At the r2SCAN on PBEsol geometries level, Ge randomly substituted for Si in CoSi2 in Fm-3m (c = 2.9/100 per lattice site, or 4% relative to Si sites only) shows an approximate Co share of the projected DOS at the Fermi level of 78 %, an approximate Si share of the projected DOS at the Fermi level of 20 % and an approximate Ge share of the projected DOS at the Fermi level of 2 %.
According to transition-state theory on ωB97M-V//r2SCAN+rVV10, the reaction O-ZnEt* → O-ZnH* + CH2=CH2 (β-hydride elimination; following O-H* + ZnEt2 → O-ZnEt* + C2H6; the grafted Zn is bonded to one O and one OH of the surface) on hydroxylated wurtzite ZnO(0001) with 5.6 bridging OH/nm² (cell cross-section 1.08 nm² parallel to the surface) (remark: not checked against measurements; the polar slab has an unscreened field) has a decadic logarithm of the kinetic constant for passing over the barrier, k in s⁻¹, at 100 °C of -12.4, a decadic logarithm of the kinetic constant for passing over the barrier, k in s⁻¹, at 200 °C of -7.2, a decadic logarithm of the kinetic constant for passing over the barrier, k in s⁻¹, at 300 °C of -3.8 and a decadic logarithm of the kinetic constant for passing over the barrier, k in s⁻¹, at 400 °C of -1.4.